We ran r2SCAN+rVV10 and r2SCAN on AuCaSrSb (F$\bar{4}$3m) and found that its mean longitudinal optical phonon energy is 20 meV.
We ran r2SCAN meta-GGA on scheelite-type AgTcO4 (I41/a) and found that its mean longitudinal optical phonon energy is 29 meV.
We ran r2SCAN+rVV10 and r2SCAN on ScAsS$_3$ (Pnma) and found that its mean longitudinal optical phonon energy is 31 meV.
When AlGeTe (R-3m) is calculated with r2SCAN+rVV10 and r2SCAN, the mean longitudinal optical phonon energy is 35 meV.
We ran r2SCAN meta-GGA on wurtzite AlP (P6$_3$mc) and found that its mean longitudinal optical phonon energy is 62 meV.
When BeHgS$_2$ (I$\bar{4}$2d) is calculated with r2SCAN meta-GGA, the mean longitudinal optical phonon energy is 26 meV.
When RhLaTe (F$\bar{4}$3m) is calculated with r2SCAN+rVV10 and r2SCAN, the mean longitudinal optical phonon energy is 16 meV.
When PdSrBaF$_6$ (Aea2) is calculated with r2SCAN meta-GGA, the mean longitudinal optical phonon energy is 38 meV.